* Na5LiC6 [Imm2], (010) surface, 18.2 Å film: HSE06@PBE theoretical direct band gap 4.547 eV
* barium platinum silicide (BaPtSi₃) [I4mm], (100) surface, 8.8 Å thin film: PBE average DOS within approximately ±0.2 eV of the Fermi level 0.417 states/eV per atom
* HgZnSeS [R3m]: Stillinger-Weber (force field) single-crystal elastic constant C44 25.22 GPa, ν_VRH 0.334, longitudinal wave velocity of the polycrystalline aggregate 3.943 km/s, polycrystalline shear wave velocity 1.967 km/s, θ_D^el 228.5 K
* CrO₃ (chromium(VI) oxide) [Ama2], V_O× (site 1 of 3), supercell size: 32 atoms: r2SCAN net spin magnetisation per cell 2 μ_B, maximum local spin moment 0.859 μ_B